First-principles data

Task: estimate the rev-vdW-DF2 result for the reaction RhCl(CO)2* → RhCl(CO)* + CO* on Si-terminated MnP-type RhSi(011) (axes b < a < c) precovered with 7.6 Cl per nm² (1.58 nm² cell) (remark: the layer rearranges into a higher form than its reference, and a lower one may exist).
Answer: dTS(Rh-C), breaking bond 2.85 angstrom, ν‡ (magnitude of the imaginary frequency, fixed slab) 109 cm-1, net atomic Bader charges summed over the adsorbate in the transition state -0.90 e and zero-point vibrational energy correction to the forward reaction barrier -0.02 eV

Task: estimate the rev-vdW-DF2 result for the reaction Rh(acac)(cod)* → Rh(acac)* + cod* on Rh(211) precovered with 7.9 O per nm² (1.78 nm² cell, acac: acetylacetonate, cod: 1,5-cyclooctadiene) (remark: the surface itself rearranges; DFT didn't follow the whole path).
Answer: dTS(Rh-C), breaking bond 2.14 angstrom, ν‡ (magnitude of the imaginary frequency, fixed slab) 42 cm-1, net atomic Bader charges summed over the adsorbate in the transition state 0.76 e and zero-point vibrational energy correction to the forward reaction barrier -0.06 eV